First-principles data

AgNiNbO4 in P4322 was studied in DFT-r2SCAN, where its net magnetic moment μ equals 0.29 Bohr magnetons per atom.
BaMnPAs in I4/mmm, No. 139 (+1.6% biaxial strain in the (110) plane, other dimensions held) was studied in DFT-PBEsol, where its average nearest-neighbor distance equals 2.706 Å, its shortest Ba–X distance (X in the first shell) equals 3.345 Å and its maximum first-shell bond length around barium equals 3.949 Å.
ordered In0.75Ga0.25Se in P3m1, No. 156 (+0.5% biaxial strain in the (0001) plane) was studied in PET-MAD-S 1.6+D3(BJ) (machine-learned potential), where its energy difference ΔE with respect to the unstrained lattice equals 0.399 meV atom⁻¹ and its mean in-plane stress σ∥ (positive = tensile) equals 0.449 GPa.
Within DFT-PBE, yavapaiite-type BaMoP2O8 (+0.8% biaxial strain in the (001) plane) is found to have a net magnetic moment μ of 0.17 Bohr magnetons per atom.
Fe2PtPd in P4/mmm, No. 123 (-1% biaxial strain in the (100) plane) was studied in optB86b-vdW, where its computed energy gap equals 0.00 eV.
Within DFT-PBE, Mn2Pd3Ni3 in P-4m2 is found to have a cell volume per atom of 13.3 Å^3/atom.
Within optB88-vdW, Co4GeSi3 in P21 is found to have a cell volume per atom of 12.3 Å^3/atom.
Within DFT (LDA), wurtzite CdSe in P63mc (+3% uniaxial strain along [11-20], other dimensions held) (remark: without LO-TO splitting) is found to have a highest Γ-point phonon frequency of 184 cm⁻¹.